tantalum vanadium carbide (TaV2C2) in R-3m by optB88-vdW -> energy of formation -0.6 eV per atom
intermetallic TiTaCd2 in P4/mmm by DFT (PBEsol) (remark: without LO-TO splitting) -> top optical phonon 217 cm⁻¹